At the HSE06 level, Li2AgSiO4 (C2/c) shows a volume of 11 Å³/atom.